Task: estimate the r2SCAN+rVV10 result for the YF<sub>3</sub>(010)/KO(010) interface, fit 3.
Answer: ideal work of separation 0.405 J/m², shortest distance across the interface 2.09 Å and interface dipole Δ 2.08 eV

Q: What does r2SCAN+rVV10 with HSE06 band edges give for a RbHoO<sub>2</sub>(10-14)/SiC(110) (F-43m) stack (remark: 4f levels left out)?
A: The VBO (RbHoO<sub>2</sub> − SiC) is -1.41 eV and the CBO (RbHoO<sub>2</sub> − SiC) is 1.43 eV.

Task: estimate the r2SCAN+rVV10 result for the CuSe<sub>2</sub>(010)/InP(110) interface.
Answer: shortest distance across the interface 2.25 Å and interface dipole Δ 0.352 eV

Task: estimate the r2SCAN+rVV10 result for the SrTiN<sub>2</sub>(001)/Cu<sub>3</sub>VSe<sub>4</sub>(100) interface.
Answer: shortest distance across the interface 1.83 Å

Task: estimate the r2SCAN+rVV10 with HSE06 band edges result for a BeSe(110)/CdTe(110) stack.
Answer: VBO (BeSe − CdTe) -0.776 eV and CBO (BeSe − CdTe) 1.27 eV

Task: estimate the r²SCAN result for chromium in copper.
Answer: stacking-fault energy slope -0.005 mJ/m² per at.%, stacking fault energy of the pure metal 51.1 mJ/m² and excess volume per solute atom 3.88 Å³

Task: estimate the r2SCAN+rVV10 result for the ZnGeN<sub>2</sub>(100)/hexagonal BN(0001) interface.
Answer: ideal work of separation 0.452 J/m², shortest distance across the interface 1.68 Å and interface dipole Δ 0.248 eV

Task: estimate the r2SCAN+rVV10 with HSE06 band edges result for an AlTaO<sub>4</sub>(010)/CuGaS<sub>2</sub>(101) stack.
Answer: VBO (AlTaO<sub>4</sub> − CuGaS<sub>2</sub>) -2.74 eV and CBO (AlTaO<sub>4</sub> − CuGaS<sub>2</sub>) 0.0606 eV

Q: What does r2SCAN+rVV10 give for the ZnAs(001)/SnO<sub>2</sub>(101) interface?
A: The ideal work of separation is 1.07 J/m², the shortest distance across the interface is 1.82 Å and the interface dipole Δ is -0.802 eV.

Task: estimate the r²SCAN result for Sc<sub>7</sub>Si<sub>2</sub>Te<sub>2</sub> in Imm2, no. 44.
Answer: mass of Mg taken up in step 1 relative to initial sample mass 45.3 %

Q: What does r2SCAN+rVV10 give for the Cu<sub>2</sub>SnTe<sub>3</sub>(101)/BaO<sub>2</sub>(001) interface (remark: this method failed a lab check: work of separation)?
A: The ideal work of separation is 0.590 J/m².

Task: estimate the r2SCAN+rVV10 result for the tetragonal HfO<sub>2</sub>(100)/PbS(110) interface.
Answer: ideal work of separation 0.851 J/m², shortest distance across the interface 2.30 Å and interface dipole Δ -0.208 eV

Q: What does r²SCAN give for FeW on amorphous SiO2 (remark: a learned potential made the glass)?
A: The WF_eff is 4.22 eV, the work function of the separated electrode is 4.34 eV and the work of separation with slabs frozen at the interface geometry is 1.39 J/m².

Task: estimate the r2SCAN+rVV10 with HSE06 band edges result for Au(100)/SrBi<sub>2</sub>O<sub>4</sub>(100) (remark: this method failed a lab check: a barrier's change between two metals on one substrate).
Answer: Φ<sub>Bn</sub> 1.80 eV and Φ<sub>Bp</sub> 1.74 eV

Q: What does r2SCAN+rVV10 with HSE06 band edges give for Ag(001)/BeAl<sub>2</sub>O<sub>4</sub>(100)?
A: The Φ<sub>Bn</sub> is 5.32 eV.

Q: What does r2SCAN+rVV10 with HSE06 band edges give for a tetragonal HfO<sub>2</sub>(001)/SrTiO<sub>3</sub>(100) stack?
A: The VBO (HfO<sub>2</sub> − SrTiO<sub>3</sub>) is -1.01 eV and the CBO (HfO<sub>2</sub> − SrTiO<sub>3</sub>) is 1.96 eV.

Q: What does r2SCAN+rVV10 give for F-43m BeS(110) on I-42d CuInSe2(110)?
A: The ideal work of separation is 0.201 J/m², the shortest distance across the interface is 3.32 Å and the interface dipole Δ is -0.00897 eV.

Task: estimate the r2SCAN+rVV10 result for the CuBSe<sub>2</sub>(101)/CaF<sub>2</sub>(110) interface.
Answer: ideal work of separation 0.438 J/m², shortest distance across the interface 2.06 Å and interface dipole Δ 1.34 eV

Q: What does HSE06 with r2SCAN's spin-orbit shift give for a WSeS/Mo<sub>x</sub>W<sub>1−x</sub>S<sub>2</sub> (x = 0.5) heterobilayer?
A: The calculated energy gap of Mo<sub>0.5</sub>W<sub>0.5</sub>S<sub>2</sub> is 2.05 eV and the calculated energy gap of WSeS is 1.90 eV.

Task: estimate the r2SCAN+rVV10 result for the XeF<sub>4</sub>(10-2)/CaZrO<sub>3</sub>(001) interface.
Answer: ideal work of separation 1.42 J/m², shortest distance across the interface 1.91 Å and interface dipole Δ 0.968 eV

Task: estimate the r2SCAN+rVV10 with HSE06 band edges result for Im-3m Nb(110) on P63/m Si3N4(10-10) (remark: this method failed a lab check: a barrier's change between two metals on one substrate).
Answer: Φ<sub>Bn</sub> 3.06 eV and Φ<sub>Bp</sub> 2.73 eV

Task: estimate the r2SCAN+rVV10 with HSE06 band edges result for a LaOBr/MoTe<sub>2</sub> heterobilayer.
Answer: CBO (LaOBr − MoTe<sub>2</sub>) 1.31 eV

Q: What does r2SCAN+rVV10 with HSE06 band edges give for a MgI<sub>2</sub>/PtSeS heterobilayer (remark: this method failed a lab check: barrier for holes)?
A: The VBO (PtSeS − MgI<sub>2</sub>) is 0.0776 eV.

Q: What does r2SCAN+rVV10 with HSE06 band edges give for a BaSb<sub>2</sub>O<sub>6</sub>(10-11)/SrO(100) stack?
A: The VBO (BaSb<sub>2</sub>O<sub>6</sub> − SrO) is -1.42 eV and the CBO (BaSb<sub>2</sub>O<sub>6</sub> − SrO) is -1.33 eV.

Q: What does r2SCAN+rVV10 give for R32 Ni3Se2(10-11) on F-43m GaAs(110) (remark: this method failed a lab check: work of separation)?
A: The ideal work of separation is 0.626 J/m².

Q: What does r2SCAN+rVV10 give for CuZrGe<sub>2</sub> in P4/nmm, no. 129 (partner: Zn(0001), face: (1 1 0))?
A: The work of adhesion to Zn(0001) (r2SCAN+rVV10) is 1.86 J/m² and the ratio of work of adhesion to work of cohesion for the interface with Zn(0001) (DFT, r2SCAN+rVV10) is 1.564.

Task: estimate the r²SCAN result for the Cu(Ti) alloy at 500 K.
Answer: free energy of grain boundary segregation -0.433 eV, strongest segregation energy -0.527 eV and excess volume per solute atom 5.16 Å³

Q: What does r2SCAN+rVV10 give for the CuAl<sub>2</sub>(110)/YB<sub>2</sub>(10-11) interface?
A: The ideal work of separation is 2.41 J/m², the shortest distance across the interface is 2.18 Å and the contact potential V<sub>c</sub> is 1.19 eV.

Task: estimate the r2SCAN+rVV10 result for the CuInO<sub>2</sub>(01-12)/TiO<sub>2</sub>(110) (P4<sub>2</sub>/mnm) interface.
Answer: ideal work of separation 0.559 J/m², shortest distance across the interface 2.26 Å and interface dipole Δ -0.271 eV

Task: estimate the r2SCAN+rVV10 with HSE06 band edges result for a MgCl<sub>2</sub>(0001)/Ba<sub>3</sub>Nb<sub>2</sub>O<sub>8</sub>(0001) stack.
Answer: VBO (MgCl<sub>2</sub> − Ba<sub>3</sub>Nb<sub>2</sub>O<sub>8</sub>) -3.27 eV and CBO (MgCl<sub>2</sub> − Ba<sub>3</sub>Nb<sub>2</sub>O<sub>8</sub>) -2.46 eV

Task: estimate the r2SCAN+rVV10 with HSE06 band edges result for a GeS(100)/Sr<sub>3</sub>GaN<sub>3</sub>(10-11) stack.
Answer: VBO (GeS − Sr<sub>3</sub>GaN<sub>3</sub>) 0.429 eV and CBO (GeS − Sr<sub>3</sub>GaN<sub>3</sub>) 0.696 eV

Q: What does r2SCAN+rVV10 give for the LaCu<sub>2</sub>(0001)/Ni<sub>3</sub>P(110) interface?
A: The ideal work of separation is 2.71 J/m², the shortest distance across the interface is 2.33 Å and the contact potential V<sub>c</sub> is -0.551 eV.